First-principles data

r²SCAN predicts that Al2InB2As5 (R3m, No. 160) (+3.38% shear strain between [11-20] and [0001]) (remark: without LO-TO splitting) has a highest zone-center phonon of 621 cm-1.